Simulation summary

crystal; symmetry; method; result
C12N8S2; C2/m; r²SCAN+D4; net spin moment 0.00 μ_B/atom
UFe2Si2; I4/mmm; DFT-r2SCAN; "ρ 8.63 g/cc; energy relative to competing phases -49 meV/atom; cohesive energy 5.25 eV per atom; electronic DOS g(E_F) 0.48 per eV per atom"